Computed values

We ran BEEF-vdW on Pd2AgCu3 in #123 and found that its atomic volume is 14.5 Å³ per atom. We ran DFT (r2SCAN) on Li2LaInO4 in #121 and found that its atomic volume is 12.5 Å³ per atom. We ran vdW-DF-cx on Ta2Nb3C2N3 in #187 and found that its atomic volume is 11.0 Å³ per atom. When CaYSn2 in #38 is calculated with PET-OMAD-S (machine-learned potential), the atomic volume is 27.6 Å³ per atom.